DFT results

Calculations on an O vacancy in amorphous In-Ga oxide (In:Ga = 2:1) (Fermi level at the conduction band minimum, against ½O2) with DD-PBE0 (remark: a learned potential made the glass; not checked against measurements) yield a standard deviation over samples of the formation energy at the most stable site, charge +2 of 0.23 eV and a standard deviation over samples of the formation energy at the most stable site, charge 0 of 0.28 eV. With DFT (r2SCAN), we obtain for oxygen vacancy (V_O) in amorphous indium gallium zinc oxide with In:Ga:Zn = 2:1:2 (EF = E_CBM, μ = ½E(O2)) (remark: a learned potential made the glass; not checked against measurements) a standard deviation over samples of the formation energy at the most stable site, charge +2 of 0.15 eV and a standard deviation over samples of the formation energy at the most stable site, charge 0 of 0.14 eV.